Formula, Symmetry, Method, Net moment [μB/atom]
RbNa2Bi intermetallic, Fm-3m, r2SCAN, 0.00
Ta3Ni3B2P, P-62m, r2SCAN, 0.00
GeO2, Cmcm, HSE06, 0.00
Ag7V2O2Br9, Immm, r²SCAN+U+rVV10, 0.00